With DFT-LDA, we obtain for Pb₃S₂Se (P-3m1) a wavenumber of the lowest-lying optical phonon at the Brillouin zone centre (negative if imaginary) of 52.72 cm^-1. Calculations on fluorite-type CoSi₂ (Fm-3m) (-1.5% uniaxial strain along [110]) with GFN1-xTB (tight binding) yield a wavenumber of the lowest-lying optical phonon at the Brillouin zone centre (negative if imaginary) of 300.8 cm^-1. Calculations on GeIrPd (P4/nmm) with SevenNet-0 (machine-learned potential) yield a wavenumber of the lowest-lying optical phonon at the Brillouin zone centre (negative if imaginary) of 50.00 cm^-1. Calculations on AlN with GGA-PBEsol yield a wavenumber of the lowest-lying optical phonon at the Brillouin zone centre (negative if imaginary) of 235.6 cm^-1, a mean clamped-ion dielectric constant of 4.532, an orientationally averaged refractive index in the long-wavelength limit of 2.129 and an optical birefringence (extraordinary minus ordinary) of 0.051. Measurements on it find an electronic permittivity of 4.6 and a refractive index of 2.15 (at 413.3 nm). Calculations on Cd₂GeO₈Sn₂ (C2/m) with MACE-MPA-0 (machine-learned potential) yield a wavenumber of the lowest-lying optical phonon at the Brillouin zone centre (negative if imaginary) of 31.93 cm^-1. Calculations on Mg₅S₆Zn (Cmmm) with GGA-PBEsol yield a wavenumber of the lowest-lying optical phonon at the Brillouin zone centre (negative if imaginary) of 36.96 cm^-1, a mean clamped-ion dielectric constant of 6.226 and an orientationally averaged refractive index in the long-wavelength limit of 2.495. With PET-OMat-S+D3(BJ) (machine-learned potential), we obtain for CuScTe₂ (P3m1) (+1% uniaxial strain along [11-20]) a wavenumber of the lowest-lying optical phonon at the Brillouin zone centre (negative if imaginary) of 69.80 cm^-1. Calculations on BN (F-43m) (+3% uniaxial strain along [111], other dimensions held) with DFT-LDA yield a wavenumber of the lowest-lying optical phonon at the Brillouin zone centre (negative if imaginary) of 981.8 cm^-1.